Q: What does PBEsol + Boltzmann transport with a constant mean free path give for Ir2Bi2O7 pyrochlore (after r2SCAN structural relaxation) (remark: the same calculation in r2SCAN missed its lab check)?
A: The weak-field ordinary Hall coefficient at 295 K is 4.11 ×10⁻¹⁰ m³/C.

Task: estimate the HSE06-D3//r2SCAN+rVV10 result for dicobalt hexacarbonyl tert-butylacetylene adsorbed on a free monolayer of h-BN (associative (non-dissociative) adsorption at 0.74 nm⁻²) (remark: not checked against measurements).
Answer: binding energy to the surface (negative if bound) -0.80 eV

Task: estimate the PBEsol result for a single vacancy in Ir (lowest-energy structure on the migration pathway) (remark: this method missed its lab check).
Answer: Ω_rel -5.3 Å³

Q: What does HSE06-D3(BJ)//r2SCAN+rVV10 with a ωB97M-V cluster correction give for the reaction SiHCl3(g) → SiHCl2* + Cl* (dissociative adsorption) at the two atoms of one dimer (bare Si and bare Si) on otherwise H-covered Si0.25Ge0.75(001)-2×1, strained to the lattice of Si (−3.0%) (2.36 nm² cell) (remark: not checked against measurements; one random arrangement of the alloy)?
A: The adsorption energy before reaction (negative if bound) is -0.55 eV and the product energy referenced to the separated reactants is -2.54 eV.

Q: What does HSE06-D3(BJ)//r2SCAN+rVV10 give for bis(ethylcyclopentadienyl)ruthenium adsorbed on a full inhibitor layer of tris(dimethylamino)(methyl)silane (bound by SiMe(NMe2)3 + H* → SiC5H15N2* + C2H7N; 1.4 per nm²) on OH-terminated amorphous SiO2 (4.1 OH nm⁻²) (slab cell with a surface area of 1.45 nm²) (remark: not checked against measurements; one patch of a glass that a learned potential made; the slab has a lower form)?
A: The adsorption energy for molecular (undissociated) adsorption, negative if favourable is -0.96 eV.

Task: estimate the r2SCAN on r2SCAN+rVV10 geometries result for one Ar atom in Al2O3 in the amorphous state (remark: not checked against measurements; a learned potential made the glass; in some cells counted from a lower form of the glass).
Answer: incorporation energy at the lowest-energy site (relative to the isolated gas species, negative if bound, median of 5 supercells) 1.41 eV

Q: What does rev-vdW-DF2//r2SCAN+rVV10 give for the reaction O(surface) + 1/2 S2(g) → S(surface) + 1/2 O2(g) on initially bare bixbyite In2O3(111), after replacing 1.7 O per nm² by S (A = 1.78 nm² per surface cell) (remark: not checked against measurements)?
A: The mean reaction energy between zero coverage and this coverage is 0.43 eV.

Task: estimate the HSE06 on r2SCAN+rVV10 geometries result for an unsupported 6-cation-layer Hf0.5Zr0.5O2 (001) slab cleaved from the centrosymmetric orthorhombic Pbcn phase (hkl relative to a 5.0 Å × 5.7 Å × 5.2 Å cell, alternating Hf and Zr cation planes, unpassivated) (remark: this method missed its lab check; the k-mesh can miss a band edge).
Answer: ionisation potential from the bulk valence band maximum averaged over the two faces 8.25 eV